{"compound": "B-Nb2O5", "space_group": "C2/c", "system": "Mg on Nb's site, with the pure elements as reservoirs", "method": "r²SCAN with HSE06 band edges", "remark": "not checked against measurements", "defect formation enthalpy with the Fermi energy at midgap [eV]": 4.92, "favoured charge state with the Fermi energy at the middle of the band gap [e]": -3}
{"compound": "3C-SiC", "system": "point defect Cl_i, atoms exchanged with reservoirs of the pure elements", "method": "rev-vdW-DF2 with HSE06 band edges", "remark": "a lower state may be missing; not checked against measurements", "defect formation enthalpy with the Fermi energy at midgap [eV]": 7.80, "favoured charge state with the Fermi energy at the middle of the band gap [e]": 1}